Relaxed structures from a DFT study of these cases:
- the etch step (*Ge)(*GeF)GeF2 + F(g) → (*Ge)GeF3 + *GeF• (F• breaking the Ge-Ge chain bond; once the site has reacted with 1 F2) on Ge(110), with one F on each top Ge atom
- the etch step F(g) → F (on the site's own Ge), with the surface's Ge-Ge (the named bond) parted (the first reaction of F• near the Ge-Ge chain bond of (*Ge)(*GeF)GeF2; once the site has reacted with 1 F2) on Ge(110), with one F on each top Ge atom

They can include metastable forms and reference structures, such as a clean host or a free molecule. Learned potentials proposed many of the starting structures, and made any amorphous part.

A slab (F15Ge60H12, net moment 1 μB), relaxed in r2SCAN+rVV10 with the first 24 atoms held:
87
Lattice="11.9997 0 0 0 11.3135 0 0 0 22.5" pbc="T T F"
H 2 0.518 6
H 6 0.518 6
H 10 0.518 6
H 0 3.724 6
H 4 3.724 6
H 8 3.724 6
H 2 6.175 6
H 6 6.175 6
H 10 6.175 6
H 0 9.381 6
H 4 9.381 6
H 8 9.381 6
Ge 2 1.414 7.253
Ge 6 1.414 7.253
Ge 10 1.414 7.253
Ge 0 2.828 7.253
Ge 4 2.828 7.253
Ge 8 2.828 7.253
Ge 2 7.071 7.253
Ge 6 7.071 7.253
Ge 10 7.071 7.253
Ge 0 8.485 7.253
Ge 4 8.485 7.253
Ge 8 8.485 7.253
Ge 2.007 0.008 9.238
Ge 9.987 0.017 9.242
Ge 4.006 4.237 9.238
Ge 11.995 4.223 9.225
Ge 1.987 5.634 9.204
Ge 6.01 5.646 9.234
Ge 10.004 5.638 9.222
Ge 4.007 9.916 9.216
Ge 7.998 9.914 9.225
Ge 11.991 9.932 9.219
Ge 6.002 0.024 9.271
Ge 7.999 4.221 9.261
Ge 1.954 7.108 11.128
Ge 3.988 8.437 11.143
Ge 2.014 1.407 11.248
Ge 0.001 2.799 11.209
Ge 6.021 7.081 11.207
Ge 10.029 7.074 11.189
Ge 8.035 8.47 11.185
Ge 11.983 8.542 11.212
Ge 5.995 1.427 11.313
Ge 9.994 1.404 11.265
Ge 8.002 2.836 11.302
Ge 3.996 2.853 11.26
Ge 3.957 4.43 13.134
Ge 1.919 5.716 13.093
Ge 11.985 4.244 13.155
Ge 10.016 5.688 13.194
Ge 3.959 9.752 13.164
Ge 8.067 9.798 13.22
Ge 5.986 11.09 13.156
Ge 2.047 11.281 13.241
Ge 9.987 0.011 13.29
Ge 7.978 4.318 13.259
Ge 6.001 5.767 13.261
Ge 0.003 9.909 13.26
F 5.619 2.42 14.665
Ge 0.108 2.825 15.139
Ge 3.971 3.052 15.125
Ge 1.974 7.027 15.122
Ge 2.114 1.439 15.216
Ge 3.945 8.4 15.212
Ge 8.175 8.376 15.235
Ge 11.987 8.415 15.224
Ge 10.081 1.462 15.296
Ge 10.087 6.913 15.293
Ge 6.052 7.173 15.31
Ge 5.994 0.266 15.532
Ge 8.425 3.283 15.464
F 7.523 0.821 16.115
F 9.463 4.539 16.156
F 6.033 9.967 16.209
F 2.061 5.825 16.381
F 3.491 9.542 16.445
F 0.167 3.859 16.535
F 8.567 9.458 16.537
F 4.802 0.951 16.572
F 7.172 3.381 16.626
F 4.291 3.865 16.589
F 6.1 6.052 16.632
F 0.049 9.478 16.59
F 1.982 0.546 16.684
F 10.246 0.484 16.706

A slab (F15Ge60H12, net moment 1 μB), relaxed in r2SCAN+rVV10 with the first 24 atoms held:
87
Lattice="11.9997 0 0 0 11.3135 0 0 0 25" pbc="T T F"
H 2 0.518 6
H 6 0.518 6
H 10 0.518 6
H 0 3.724 6
H 4 3.724 6
H 8 3.724 6
H 2 6.175 6
H 6 6.175 6
H 10 6.175 6
H 0 9.381 6
H 4 9.381 6
H 8 9.381 6
Ge 2 1.414 7.253
Ge 6 1.414 7.253
Ge 10 1.414 7.253
Ge 0 2.828 7.253
Ge 4 2.828 7.253
Ge 8 2.828 7.253
Ge 2 7.071 7.253
Ge 6 7.071 7.253
Ge 10 7.071 7.253
Ge 0 8.485 7.253
Ge 4 8.485 7.253
Ge 8 8.485 7.253
Ge 2.012 0.005 9.237
Ge 9.988 0.004 9.225
Ge 0 4.228 9.23
Ge 7.996 4.234 9.234
Ge 2 5.636 9.207
Ge 10.004 5.644 9.219
Ge 6.001 5.651 9.235
Ge 4.007 9.906 9.235
Ge 7.991 9.91 9.231
Ge 11.997 9.931 9.212
Ge 5.995 0.02 9.277
Ge 4.008 4.228 9.25
Ge 1.972 7.112 11.131
Ge 9.986 1.39 11.23
Ge 8.008 2.837 11.239
Ge 11.993 2.787 11.207
Ge 6.006 7.071 11.22
Ge 10.021 7.091 11.176
Ge 3.998 8.47 11.209
Ge 8.011 8.471 11.201
Ge 11.997 8.528 11.192
Ge 2.008 1.397 11.251
Ge 6.003 1.434 11.318
Ge 3.988 2.84 11.283
Ge 1.914 5.708 13.084
Ge 10.01 5.658 13.135
Ge 11.979 4.234 13.155
Ge 8.011 4.27 13.204
Ge 3.946 4.4 13.18
Ge 6.023 5.707 13.243
Ge 8.059 9.8 13.242
Ge 0.016 9.887 13.232
Ge 6.032 11.174 13.24
Ge 10.012 11.288 13.23
Ge 3.991 9.8 13.259
Ge 2.038 11.284 13.251
Ge 0.004 2.823 15.144
Ge 1.943 7.022 15.111
Ge 1.978 1.418 15.241
Ge 10.026 1.428 15.198
F 5.445 2.525 15.19
Ge 8 2.778 15.152
Ge 10.04 6.993 15.155
Ge 11.987 8.432 15.205
Ge 3.735 3.126 15.255
Ge 6.02 7.079 15.301
Ge 3.944 8.353 15.271
Ge 8.082 8.388 15.27
Ge 5.916 0.325 15.648
F 6.051 9.938 16.093
F 4.357 0.568 16.351
F 1.881 5.821 16.369
F 7.975 3.838 16.516
F 10.088 5.868 16.474
F 10.131 0.413 16.594
F 0.009 3.803 16.572
F 5.997 5.925 16.592
F 8.51 9.415 16.602
F 11.994 9.462 16.594
F 1.749 0.466 16.66
F 3.859 3.988 16.724
F 3.551 9.282 16.679
F 7.011 0.984 16.804

A slab (F15Ge60H12, net moment 1 μB), relaxed in r2SCAN+rVV10 with the first 24 atoms held:
87
Lattice="11.9997 0 0 0 11.3135 0 0 0 25" pbc="T T F"
H 2 0.518 6
H 6 0.518 6
H 10 0.518 6
H 0 3.724 6
H 4 3.724 6
H 8 3.724 6
H 2 6.175 6
H 6 6.175 6
H 10 6.175 6
H 0 9.381 6
H 4 9.381 6
H 8 9.381 6
Ge 2 1.414 7.253
Ge 6 1.414 7.253
Ge 10 1.414 7.253
Ge 0 2.828 7.253
Ge 4 2.828 7.253
Ge 8 2.828 7.253
Ge 2 7.071 7.253
Ge 6 7.071 7.253
Ge 10 7.071 7.253
Ge 0 8.485 7.253
Ge 4 8.485 7.253
Ge 8 8.485 7.253
Ge 2.01 0.003 9.237
Ge 9.989 0.016 9.24
Ge 4.003 4.234 9.24
Ge 11.997 4.224 9.223
Ge 1.989 5.636 9.204
Ge 6.008 5.644 9.233
Ge 10.002 5.636 9.214
Ge 4.01 9.913 9.221
Ge 7.999 9.916 9.223
Ge 11.991 9.93 9.223
Ge 6.001 0.023 9.267
Ge 7.997 4.218 9.268
Ge 1.96 7.116 11.125
Ge 0.002 2.792 11.199
Ge 6.021 7.073 11.21
Ge 10.029 7.078 11.172
Ge 3.994 8.444 11.161
Ge 8.028 8.467 11.178
Ge 11.985 8.544 11.222
Ge 2.011 1.396 11.25
Ge 5.993 1.431 11.301
Ge 9.991 1.4 11.263
Ge 3.991 2.847 11.263
Ge 8.002 2.835 11.32
Ge 0.011 4.236 13.142
Ge 3.969 4.429 13.138
Ge 10.005 5.629 13.118
Ge 1.931 5.719 13.082
Ge 3.955 9.76 13.192
Ge 8.044 9.823 13.195
Ge 5.974 11.117 13.151
Ge 9.974 0.014 13.29
Ge 7.988 4.253 13.35
Ge 6.033 5.742 13.255
Ge 11.991 9.895 13.291
Ge 2.031 11.279 13.255
F 5.626 2.443 14.715
Ge 0.081 2.807 15.113
Ge 3.964 3.064 15.142
Ge 1.986 6.995 15.132
Ge 10.031 7.005 15.114
Ge 2.105 1.45 15.225
Ge 3.942 8.393 15.24
Ge 8.099 8.437 15.215
Ge 10.023 1.501 15.289
Ge 6.038 7.149 15.297
Ge 0.012 8.396 15.26
Ge 6.017 0.325 15.517
Ge 8.542 3.5 15.693
F 7.537 0.844 16.143
F 6.036 9.995 16.141
F 2.063 5.759 16.359
F 0.028 3.873 16.493
F 9.903 5.881 16.462
F 3.505 9.49 16.515
F 4.801 0.946 16.571
F 4.275 3.882 16.606
F 6.147 6.035 16.622
F 8.553 9.448 16.551
F 1.979 0.53 16.678
F 10.285 0.481 16.661
F 7.157 3.391 16.719
F 0.024 9.411 16.66

A slab (F15Ge60H12, net moment 1 μB), relaxed in r2SCAN+rVV10 with the first 24 atoms held:
87
Lattice="11.9997 0 0 0 11.3135 0 0 0 25" pbc="T T F"
H 2 0.518 6
H 6 0.518 6
H 10 0.518 6
H 0 3.724 6
H 4 3.724 6
H 8 3.724 6
H 2 6.175 6
H 6 6.175 6
H 10 6.175 6
H 0 9.381 6
H 4 9.381 6
H 8 9.381 6
Ge 2 1.414 7.253
Ge 6 1.414 7.253
Ge 10 1.414 7.253
Ge 0 2.828 7.253
Ge 4 2.828 7.253
Ge 8 2.828 7.253
Ge 2 7.071 7.253
Ge 6 7.071 7.253
Ge 10 7.071 7.253
Ge 0 8.485 7.253
Ge 4 8.485 7.253
Ge 8 8.485 7.253
Ge 2.007 0.008 9.238
Ge 9.987 0.017 9.243
Ge 4.006 4.237 9.238
Ge 11.995 4.223 9.225
Ge 1.987 5.633 9.204
Ge 6.01 5.646 9.234
Ge 10.004 5.638 9.222
Ge 4.007 9.917 9.215
Ge 7.998 9.915 9.225
Ge 11.991 9.932 9.219
Ge 6.002 0.025 9.272
Ge 7.999 4.221 9.261
Ge 1.954 7.108 11.127
Ge 3.988 8.437 11.14
Ge 2.015 1.407 11.249
Ge 0.002 2.799 11.208
Ge 6.022 7.081 11.207
Ge 10.029 7.074 11.189
Ge 8.035 8.471 11.185
Ge 11.983 8.542 11.213
Ge 5.995 1.427 11.313
Ge 9.994 1.404 11.265
Ge 8.002 2.836 11.303
Ge 3.996 2.854 11.261
Ge 3.957 4.431 13.136
Ge 1.919 5.718 13.093
Ge 11.986 4.244 13.154
Ge 10.016 5.686 13.193
Ge 3.959 9.751 13.16
Ge 8.067 9.799 13.219
Ge 5.984 11.089 13.155
Ge 2.047 11.281 13.242
Ge 9.988 0.012 13.291
Ge 7.977 4.318 13.26
Ge 6.002 5.768 13.262
Ge 0.004 9.908 13.261
F 5.62 2.417 14.662
Ge 0.111 2.826 15.137
Ge 3.974 3.051 15.126
Ge 1.976 7.027 15.123
Ge 2.116 1.44 15.217
Ge 3.945 8.402 15.207
Ge 8.178 8.377 15.236
Ge 11.988 8.414 15.227
Ge 10.083 1.464 15.296
Ge 10.087 6.912 15.289
Ge 6.053 7.176 15.311
Ge 5.994 0.262 15.532
Ge 8.425 3.283 15.466
F 7.527 0.818 16.104
F 9.457 4.544 16.16
F 6.039 9.966 16.215
F 2.07 5.824 16.381
F 3.493 9.555 16.432
F 0.166 3.865 16.53
F 8.575 9.46 16.536
F 4.808 0.952 16.576
F 7.17 3.377 16.626
F 4.297 3.863 16.591
F 6.098 6.056 16.633
F 0.045 9.475 16.595
F 1.981 0.549 16.687
F 10.248 0.489 16.708

A slab (F15Ge60H12, net moment 1 μB), relaxed in r2SCAN+rVV10 with the first 24 atoms held:
87
Lattice="11.9997 0 0 0 11.3135 0 0 0 25" pbc="T T F"
H 2 0.518 6
H 6 0.518 6
H 10 0.518 6
H 0 3.724 6
H 4 3.724 6
H 8 3.724 6
H 2 6.175 6
H 6 6.175 6
H 10 6.175 6
H 0 9.381 6
H 4 9.381 6
H 8 9.381 6
Ge 2 1.414 7.253
Ge 6 1.414 7.253
Ge 10 1.414 7.253
Ge 0 2.828 7.253
Ge 4 2.828 7.253
Ge 8 2.828 7.253
Ge 2 7.071 7.253
Ge 6 7.071 7.253
Ge 10 7.071 7.253
Ge 0 8.485 7.253
Ge 4 8.485 7.253
Ge 8 8.485 7.253
Ge 5.998 0.004 9.239
Ge 9.994 0.009 9.237
Ge 0.002 4.24 9.234
Ge 4.007 4.243 9.229
Ge 8.003 4.237 9.245
Ge 2.003 5.648 9.228
Ge 6.005 5.651 9.226
Ge 10.003 5.65 9.243
Ge 3.999 9.906 9.228
Ge 7.999 9.899 9.242
Ge 11.987 9.907 9.223
Ge 1.995 11.311 9.226
Ge 2.021 1.434 11.197
Ge 5.984 1.403 11.247
Ge 10.005 1.433 11.23
Ge 0.013 2.84 11.24
Ge 7.982 2.815 11.243
Ge 4.001 2.86 11.235
Ge 1.983 7.079 11.204
Ge 5.999 7.072 11.209
Ge 3.997 8.473 11.203
Ge 8.017 8.459 11.224
Ge 11.992 8.484 11.201
Ge 10.011 7.037 11.264
Ge 2.06 0.008 13.17
Ge 3.901 4.272 13.235
Ge 7.9 4.259 13.22
Ge 1.961 5.733 13.236
Ge 5.911 5.659 13.194
Ge 0.057 9.928 13.164
Ge 4.041 9.874 13.204
Ge 8.043 9.862 13.227
Ge 6.048 11.256 13.204
Ge 10.027 11.291 13.191
Ge 11.996 4.243 13.256
Ge 9.966 5.62 13.293
F 5.649 2.293 14.486
Ge 2.074 1.36 15.208
Ge 10.041 1.361 15.202
Ge 0.066 2.754 15.221
Ge 4.07 2.793 15.224
Ge 6.059 7.058 15.183
Ge 8.057 8.421 15.217
Ge 4.089 8.48 15.225
Ge 0.032 8.553 15.165
Ge 8.271 3.044 15.329
Ge 10.096 7.113 15.261
Ge 2.026 7.168 15.257
F 8.956 4.35 16.239
F 4.385 3.956 16.446
F 2.017 0.201 16.498
F 4.318 9.653 16.525
F 11.91 9.654 16.503
F 9.83 0.325 16.581
F 4.654 1.383 16.612
F 7.145 2.48 16.587
F 0.062 3.785 16.615
F 2.012 6.045 16.58
F 6.188 5.997 16.552
Ge 6.249 0.369 16.724
F 7.954 9.401 16.664
F 10.364 6.384 16.807
F 6.264 0.425 18.442

A slab (F15Ge60H12, net moment 1 μB), relaxed in r2SCAN+rVV10 with the first 24 atoms held:
87
Lattice="11.9997 0 0 0 11.3135 0 0 0 25" pbc="T T F"
H 2 0.518 6
H 6 0.518 6
H 10 0.518 6
H 0 3.724 6
H 4 3.724 6
H 8 3.724 6
H 2 6.175 6
H 6 6.175 6
H 10 6.175 6
H 0 9.381 6
H 4 9.381 6
H 8 9.381 6
Ge 2 1.414 7.253
Ge 6 1.414 7.253
Ge 10 1.414 7.253
Ge 0 2.828 7.253
Ge 4 2.828 7.253
Ge 8 2.828 7.253
Ge 2 7.071 7.253
Ge 6 7.071 7.253
Ge 10 7.071 7.253
Ge 0 8.485 7.253
Ge 4 8.485 7.253
Ge 8 8.485 7.253
Ge 2.006 0.007 9.238
Ge 9.988 0.01 9.23
Ge 4.011 4.234 9.243
Ge 7.998 4.234 9.242
Ge 11.998 4.224 9.229
Ge 1.995 5.635 9.205
Ge 10.008 5.646 9.24
Ge 6.004 5.651 9.225
Ge 4.003 9.914 9.228
Ge 8 9.908 9.23
Ge 11.989 9.927 9.213
Ge 5.999 0.016 9.271
Ge 1.96 7.117 11.125
Ge 2.021 1.415 11.243
Ge 9.983 1.394 11.242
Ge 11.992 2.789 11.207
Ge 6.004 7.093 11.187
Ge 10.024 7.06 11.237
Ge 3.985 8.47 11.189
Ge 8.03 8.458 11.189
Ge 11.982 8.537 11.202
Ge 6.001 1.418 11.313
Ge 4.002 2.849 11.27
Ge 8.001 2.83 11.254
Ge 3.954 4.428 13.15
Ge 1.909 5.71 13.074
Ge 2.068 0.001 13.244
Ge 11.983 4.227 13.159
Ge 7.971 4.264 13.224
Ge 10.004 5.639 13.24
Ge 6.022 5.741 13.2
Ge 3.989 9.772 13.248
Ge 8.081 9.763 13.237
Ge 0.038 9.955 13.205
Ge 6.042 11.111 13.195
Ge 9.982 0.002 13.259
F 5.488 2.397 14.858
Ge 11.968 2.82 15.145
Ge 1.962 7.012 15.102
Ge 1.977 1.445 15.24
Ge 9.92 1.491 15.228
Ge 3.819 3.082 15.177
Ge 10.143 7.054 15.249
Ge 0.053 8.508 15.152
Ge 6.068 7.069 15.279
Ge 3.967 8.327 15.273
Ge 8.129 8.379 15.293
Ge 8.125 3.216 15.472
Ge 5.919 0.27 15.58
F 6.001 9.909 16.115
F 9.051 4.544 16.164
F 1.972 5.766 16.323
F 4.451 0.676 16.393
F 11.986 3.847 16.542
F 6.162 5.806 16.479
F 0.08 9.545 16.537
F 10.103 0.469 16.612
F 7.14 0.939 16.588
F 3.529 9.306 16.637
F 8.476 9.469 16.597
F 1.832 0.5 16.673
F 4.162 3.84 16.671
F 10.548 6.401 16.802
